Simulation summary

r²SCAN predicts that orthorhombic ordered ScP0.2As0.8 [Immm] has a formation energy per atom of -1.63 eV/atom.
GGA-PBEsol gives a neutral vacancy on the Si sublattice (site 4 of 11) in monoclinic Ge4Si11C [Cm] (32-atom cell) an electronic density of states near the Fermi level (within about 0.4 eV) of 0.171 states/eV per atom.
HSE12s gives a (110)-oriented tetragonal In2CuPd3 surface [P4/mmm] (4.6 Å film) (remark: doubtful: it includes the strain energy of another functional's geometry) a γ_surf of 0.94 J/m2.
r²SCAN gives a N-for-O substitution (next to 2 Ag) in orthorhombic AgBa2O3 [Immm] (1 in 15) an electronic density of states near the Fermi level (within about 0.4 eV) of 0.150 states/eV per atom.
r²SCAN gives a B-for-N substitution in hexagonal Mo2ZrN3 [P63/mcm] (16.7% B) an electronic density of states near the Fermi level (within about 0.4 eV) of 0.334 states/eV per atom.
HISS predicts that a (100)-oriented orthorhombic ordered Mn2Ga0.5Al0.5 surface [Cmmm] (3.9 Å film) has a magnetic moment per atom of 2.56 μB per atom.
PET-OMat-S (machine-learned potential) gives orthorhombic AlNi2Pt3 [Cmmm] an atomic volume of 13.7 Å³/atom.
HSE predicts that a (110)-oriented tetragonal Pb4GeTe5 surface [I4] (7.1 Å film) has a CBM depth below vacuum of 3.25 eV.
r²SCAN gives the (110) surface of SrPS4 [P-1] (10.8 Å film) a CBM depth below vacuum of 3.66 eV.
GGA-PBEsol predicts that a (110)-oriented orthorhombic ordered Hf0.5Ti0.5Si2 surface [Pmma] (7.6 Å film) has a γ_surf of 1.85 J/m2.
LDA gives cubic CuH3NCl [I213] a theoretical maximum gap around the Fermi energy of 2.107 eV and a theoretical occupied-unoccupied gap of 2.107 eV.
r²SCAN predicts that tetragonal ordered Sn0.5Ge3.5C [I-4m2] (remark: doubtful) has an electronic density of states near the Fermi level (within about 0.2 eV) of 0.167 states/eV per atom.
HSE predicts that the (010) surface of ScNbO4 [C2/c] (10.5 Å film) (remark: doubtful: the cells may differ in a second way, such as a distortion that only some of them made, so their differences needn't come from the stated change) has an ionization potential of 7.59 eV.
GGA-PBEsol predicts that a Mn-for-vanadium substitution in hexagonal MoV2B6 [P6/mmm] (1 in 6) has a substitutional energy of 1.60 eV.
HSE predicts that Re substituting for Zr (4-fold site) in Zr3GeO8 [I-42m] (1 in 12) has a theoretical maximum gap around the Fermi energy of 2.210 eV, a theoretical occupied-unoccupied gap of 1.704 eV, a net spin magnetization integrated over the cell of 1 μB and a maximum atom-resolved spin moment of 0.566 μB.
GGA-PBEsol predicts that rhombohedral Ga2CuAu4Sr [R-3m] has a theoretical energy gap of 0.00 eV.